{"compound": "orthorhombic Sc2CrC3", "space_group": "Pbam, No. 55", "system": "(100) face, outermost layer Sc (out of ScC), subsurface Cr, C, C (out of ScC), C, 2 Sc, C and ScC", "method": "r²SCAN", "workfunction [eV]": 3.73}
{"compound": "Rb2MoS4", "space_group": "Pnma", "system": "(001) surface, ending in Rb over 2 S, from the bulk band edges", "method": "r2SCAN+rVV10", "electron affinity (EA) [eV]": 3.44}
{"compound": "cubic indium zinc sulfide", "system": "S_In", "method": "r2SCAN with HSE06 band edges", "number of unpaired spins in charge state +1": 0.00, "number of unpaired spins in charge state 0": 1, "number of unpaired spins in charge state -1": 0.00}
{"compound": "rhombohedral Cs2B12Br12", "space_group": "R-3, No. 148", "method": "r2SCAN+rVV10", "energy of exfoliation [meV/Å^2]": 7.8, "exfoliation energy per atom [meV atom⁻¹]": 25, "monolayer E_vac − E_VBM [eV]": 6.68, "depth of the monolayer conduction band minimum below the vacuum level [eV]": 3.10, "layer thickness d (between outermost atomic centres) [Å]": 5.82}
{"compound": "tetragonal Li2SrGeS4", "space_group": "I-42m, No. 121", "system": "La_Sr, in the growth regime where the defect forms most readily", "method": "r2SCAN with HSE06 band edges", "remark": "further charges may be stable", "formation energy in the +1 charge state with the Fermi level at the valence band maximum [eV]": -1.50, "formation energy in the -1 charge state with the Fermi level at the valence band maximum [eV]": 4.69}
{"compound": "rhombohedral PtSe2 (platinum(IV) selenide)", "space_group": "R-3m, No. 166", "method": "r2SCAN+rVV10", "theoretical lowest direct bandgap [eV]": 0.69, "theoretical energy gap including spin-orbit interaction [eV]": 0.18, "lab value": "PtSe2 (1T, P-3m1): band gap = 0.62 eV (film, bilayer, scanning tunneling spectroscopy)"}
{"compound": "monoclinic CrSnO4", "space_group": "P21/c, No. 14", "system": "(010) face, outermost layer O, subsurface O and CrSn, from the bulk band edges", "method": "r²SCAN", "E_vac − E_VBM [eV]": 6.43}
{"compound": "Cu2SO4", "space_group": "Fddd", "system": "(001) surface, ending in CuO2 over S", "method": "r2SCAN+rVV10", "outward displacement of the outermost Cu atoms relative to the slab centre [Å]": -0.16, "outward displacement of the outermost O atoms relative to the slab centre [Å]": -0.01}